Calculated properties

[DFT (LDA)] Ti (Im-3m): N(E) within ~0.2 eV of E_F = 2.012 states/eV per atom, average Fermi velocity = 3.254 10⁵ m/s
[DFT (PBEsol)] FeBr2 (iron dibromide), two-dimensional crystal: N(E) within ~0.2 eV of E_F = 0.868 states/eV per atom, spin polarization ratio near the Fermi energy = -100 %, largest local magnetic moment (spin contribution) = 3.450 Bohr magnetons
[DFT (LDA)] tetragonal CNZr2 (P4/mmm, tetragonal), +1.5% uniaxial strain along [001]: N(E) within ~0.2 eV of E_F = 0.251 states/eV per atom, average Fermi velocity = 7.971 10⁵ m/s, energy relative to the unstrained structure = 4.239 meV per atom, applied uniaxial stress (σ > 0 for tension) = 7.369 GPa
[revPBE] NiAs-type titanium(II) selenide: N(E) within ~0.2 eV of E_F = 0.667 states/eV per atom, average Fermi velocity = 2.522 10⁵ m/s
[DFT (r2SCAN)] tetragonal Hf4N3 (I4/mmm, tetragonal), +1% biaxial strain in the (001) plane, other dimensions held: N(E) within ~0.2 eV of E_F = 0.437 states/eV per atom, energy relative to the unstrained structure = 4.683 meV per atom, avg. in-plane stress (+ = tension) = 5.458 GPa
[DFT (PBE)] monoclinic GeNi2Pd2Si3 (Pm, monoclinic), -0.75% uniaxial strain along [001]: N(E) within ~0.2 eV of E_F = 0.329 states/eV per atom, energy relative to the unstrained structure = 0.235 meV per atom, applied uniaxial stress (σ > 0 for tension) = -0.832 GPa
[DFT (PBE)] rhombohedral CoMn2NiSb2 (R3m, rhombohedral), -0.8% biaxial strain in the (11-20) plane (remark: doubtful: the average over energy may be far from the value at the Fermi level itself, and can even change the other way): N(E) within ~0.2 eV of E_F = 0.398 states/eV per atom, spin polarization ratio near the Fermi energy = 86.49 %
[DFT (PBE)] tetragonal AlGa (P4/mmm, tetragonal), at 2 GPa: N(E) within ~0.2 eV of E_F = 0.379 states/eV per atom, average Fermi velocity = 14.81 10⁵ m/s
[DFT (r2SCAN)] orthorhombic AlMo (Cmmm, orthorhombic): N(E) within ~0.2 eV of E_F = 0.524 states/eV per atom, average Fermi velocity = 6.651 10⁵ m/s, Hill-averaged shear modulus G_H = 89.71 GPa, VRH Young's modulus = 232.7 GPa, Poisson's ratio ν_H in the Hill approximation = 0.297, polycrystalline longitudinal sound velocity = 6.786 km s⁻¹
[DFT (PBE)] Pb3Pt2S4Se (Cm): N(E) within ~0.2 eV of E_F = 0.402 states/eV per atom
[DFT (PBEsol)] In2MgPb (P63/mmc), on the lattice of Na2MgPb (remark: doubtful: the k-mesh, or the interpolation on it, may be too coarse): N(E) within ~0.2 eV of E_F = 0.392 states/eV per atom
[LDA (VWN)] trigonal N2WZr (P-3m1, trigonal): N(E) within ~0.2 eV of E_F = 0.285 states/eV per atom, average Fermi velocity = 3.980 10⁵ m/s
[DFT (PBE)] Y3ScCu4 (Im-3m), +0.5% biaxial strain in the (111) plane: N(E) within ~0.2 eV of E_F = 0.663 states/eV per atom, energy relative to the unstrained structure = 0.443 meV per atom, avg. in-plane stress (+ = tension) = 0.681 GPa
[DFT (PBEsol)] S4SnV, two-dimensional crystal, +1% biaxial strain in its plane: N(E) within ~0.2 eV of E_F = 0.415 states/eV per atom, spin polarization ratio near the Fermi energy = 53.83 %, largest local magnetic moment (spin contribution) = 0.623 Bohr magnetons, energy relative to the unstrained structure = 1.921 meV per atom, mean in-plane 2D stress (positive = tensile) = 0.867 N/m
[SCAN] tetragonal IrLaSi3 (I4mm, tetragonal), -2.25% biaxial strain in the (110) plane, other dimensions held: N(E) within ~0.2 eV of E_F = 0.299 states/eV per atom
[DFT (PBEsol)] tetragonal Rh2Si2Th (I4/mmm, tetragonal), +1.2% biaxial strain in the (100) plane: N(E) within ~0.2 eV of E_F = 0.515 states/eV per atom, energy relative to the unstrained structure = 4.276 meV per atom, avg. in-plane stress (+ = tension) = 3.371 GPa
[DFT (PBEsol)] tetragonal CuS4Y2 (I4/mmm, tetragonal) (remark: doubtful): N(E) within ~0.2 eV of E_F = 0.174 states/eV per atom
[r2SCAN+rVV10] trigonal MoSSe3Ta (P3m1, trigonal), +0.5% biaxial strain in the (0001) plane: N(E) within ~0.2 eV of E_F = 0.419 states/eV per atom
[r2SCAN+rVV10] hexagonal CdPbSe2 (P-6m2, hexagonal), on the lattice of PbZnSe2: N(E) within ~0.2 eV of E_F = 0.371 states/eV per atom
[PBE+D3(BJ)] CaTiO2I2 (P4mm), at 2 GPa: N(E) within ~0.2 eV of E_F = 0.132 states/eV per atom
[DFT (LDA)] monoclinic GeHfSiZr (Pm, monoclinic): N(E) within ~0.2 eV of E_F = 0.312 states/eV per atom
[DFT (LDA)] trigonal C4Hf3Ti3 (P3m1, trigonal), at 4 GPa: N(E) within ~0.2 eV of E_F = 0.412 states/eV per atom
[r2SCAN+rVV10] orthorhombic Co4CuNi3 (Pmmm, orthorhombic): N(E) within ~0.2 eV of E_F = 0.685 states/eV per atom, spin polarization ratio near the Fermi energy = -59.90 %, largest local magnetic moment (spin contribution) = 1.946 Bohr magnetons
[BLYP] NbMoTe4, sheet: N(E) within ~0.2 eV of E_F = 0.369 states/eV per atom
[DFT (PBE)] hexagonal CrGaP (P-62m, hexagonal): N(E) within ~0.2 eV of E_F = 0.688 states/eV per atom, spin polarization ratio near the Fermi energy = -1.24 %, largest local magnetic moment (spin contribution) = 0.977 Bohr magnetons
[DFT (PBEsol)] rhombohedral C5Nb2Ta3 (R-3m, rhombohedral), +1% uniaxial strain along [11-20]: N(E) within ~0.2 eV of E_F = 0.333 states/eV per atom, energy relative to the unstrained structure = 1.796 meV per atom, applied uniaxial stress (σ > 0 for tension) = 5.131 GPa
[DFT (PBE)] monoclinic Al3Co2CuRu2 (P2/m, monoclinic), +3% biaxial strain in the (001) plane, other dimensions held: N(E) within ~0.2 eV of E_F = 1.067 states/eV per atom, avg. in-plane stress (+ = tension) = 10.84 GPa
[DFT (r2SCAN)] TaW2Nb (F-43m), on the lattice of TaW2Mo: N(E) within ~0.2 eV of E_F = 0.646 states/eV per atom, average Fermi velocity = 7.232 10⁵ m/s
[PW91] rhombohedral CoFe4 (R-3m, rhombohedral) (remark: doubtful): N(E) within ~0.2 eV of E_F = 1.633 states/eV per atom
[DFT (PBE)] B2 cobalt monosilicide, on the lattice of CoAl: N(E) within ~0.2 eV of E_F = 0.789 states/eV per atom, average Fermi velocity = 2.607 10⁵ m/s, spin polarization ratio near the Fermi energy = -56.37 %, largest local magnetic moment (spin contribution) = 0.695 Bohr magnetons
[DFT (PBEsol)] PtCoFe6 (R-3m): N(E) within ~0.2 eV of E_F = 0.660 states/eV per atom, spin polarization ratio near the Fermi energy = -37.15 %, largest local magnetic moment (spin contribution) = 2.737 Bohr magnetons
[DFT (LDA)] Na2ZnSiSe4 (P-3m1) (remark: doubtful): N(E) within ~0.2 eV of E_F = 0.454 states/eV per atom